DFT results

Formula & Symmetry & measured & Method & Shear modulus [GPa] & Young's modulus [GPa] \\
\hline
MnO₈Sr₄Ti & Cmmm & - & r²SCAN+U & 84 & 210 \\
Ga₂MgS₂Se₂ & R3̄m & - & r²SCAN+rVV10 & 22 & 56 \\
LaAgIn5 & P4/mmm & - & PBEsol & 26 & 67 \\
N₂TeTh₂ & I4/mmm & - & r²SCAN & 41 & 107 \\
CuMg₅O₆ & C2/m & - & r²SCAN+U & 103 & 256 \\
Ag₂CuGeO₄ & C2/m & - & r²SCAN+U & 38 & 105 \\
NdP3O9 & C2221 & - & r²SCAN & 33 & 86 \\
Ca₇Ge₃N₂ & Cmmm & - & r²SCAN & 39 & 94 \\
Ge₄Pd₄Zr₃ & Immm & - & PBEsol & 76 & 198 \\
TiMo & Cmmm & - & PBEsol & 49 & 136 \\
NbMoGaC & P63mc & - & r²SCAN & 100 & 255 \\
BaCu₂Se₂ & I4/mmm & - & r²SCAN & 22 & 60 \\
rock-salt CTi & - & shear modulus = 186 GPa (face centered cubic), Young's modulus = 450 GPa (fibre) & r²SCAN+rVV10 & 196 & 472 \\
GaLiSTe & Pna2₁ & - & r²SCAN & 18 & 45 \\
Mn₂O₆Sc & P3̄1m & - & r²SCAN & 79 & 208 \\
MnSSe₄Zn₄ & Imm2 & - & r²SCAN & 27 & 71 \\
Zr6ZnBi2 & P-62m & - & r²SCAN & 58 & 148 \\
PRhSc & Pnma & - & r²SCAN+rVV10 & 97 & 247 \\
Ba3Fe2WO9 & P63/mmc & - & r²SCAN+U & 76 & 193 \\
HfGeSe & P4/nmm & - & r²SCAN & 78 & 191 \\
B₄MnMo₃ & Pm & - & r²SCAN & 186 & 455 \\
GeS₂Sc₃ & Immm & - & r²SCAN+rVV10 & 67 & 164 \\
Na₂O₄PtZn & P2/m & - & r²SCAN & 62 & 158 \\
AgZn2GaO4 & I-42m & - & r²SCAN & 28 & 78 \\